{"compound": "monoclinic C10H18Cl2N2O4Zn", "space_group": "C2/c", "method": "r2SCAN+rVV10", "Zn quadrupolar coupling magnitude [MHz]": 3.40, "Zn NQR frequency ν_NQR (highest line) [MHz]": 0.955, "electric field gradient Vzz at Cl [×10²¹ V/m²]": 10.7, "η of the EFG at Cl": 0.07, "Cl quadrupolar coupling magnitude [MHz]": 21.2, "Cl NQR frequency ν_NQR (highest line) [MHz]": 10.6}
{"compound": "NbMnFeGe", "space_group": "F-43m", "method": "DFT (r2SCAN)", "average QTAIM charge of Nb [e]": 0.73, "average QTAIM charge of Mn [e]": 0.03, "average QTAIM charge of Fe [e]": -0.15, "average QTAIM charge of Ge [e]": -0.61}
{"compound": "Ca5Zn4In", "space_group": "P4/mmm", "method": "DFT (r2SCAN)", "minimum Ca–Zn interatomic distance [Å]": 3.16, "minimum Ca–In interatomic distance [Å]": 3.32}
{"compound": "tetragonal Pt4Ni4Mn", "space_group": "I4/mmm", "method": "DFT (r2SCAN)", "Mn 3d projected DOS at the Fermi level (states/eV per Mn atom)": 0.32, "Ni 3d projected DOS at the Fermi level (states/eV per Ni atom)": 0.91, "Pt 5d projected DOS at the Fermi level (states/eV per Pt atom)": 0.45}